Simulation summary

We ran DFT-r2SCAN on Tc2VTi (P4/mmm, tetragonal) and found that its clean-limit λ_L (r2SCAN, SOC-corrected where applicable) is 34 nm, its ξ_0 (clean limit, r2SCAN + any SOC correction) is 3575 nm, its λ_ep⟨(ħω)²⟩ in r²SCAN, including any correction for spin–orbit coupling is 263 meV² and its logarithmically averaged phonon energy ħω_log is 25.1 meV. When Be2Pd (Pnma, orthorhombic) is calculated with DFT-r2SCAN, the clean-limit λ_L (r2SCAN, SOC-corrected where applicable) is 40 nm, the ξ_0 (clean limit, r2SCAN + any SOC correction) is 2067 nm, the λ_ep⟨(ħω)²⟩ in r²SCAN, including any correction for spin–orbit coupling is 557 meV² and the logarithmically averaged phonon energy ħω_log is 27.5 meV. When Ni4MgP3 (P4/mmm, tetragonal) is calculated with DFT-r2SCAN, the clean-limit λ_L (r2SCAN, SOC-corrected where applicable) is 48 nm, the ξ_0 (clean limit, r2SCAN + any SOC correction) is 1544 nm, the λ_ep⟨(ħω)²⟩ in r²SCAN, including any correction for spin–orbit coupling is 263 meV² and the logarithmically averaged phonon energy ħω_log is 19.7 meV. We ran DFT-r2SCAN on Ba4O3 (R-3m, rhombohedral) and found that its clean-limit λ_L (r2SCAN, SOC-corrected where applicable) is 97 nm, its ξ_0 (clean limit, r2SCAN + any SOC correction) is 3519 nm, its λ_ep⟨(ħω)²⟩ in r²SCAN, including any correction for spin–orbit coupling is 130 meV² and its ω_log (r2SCAN, with any SOC correction) is 12.4 meV.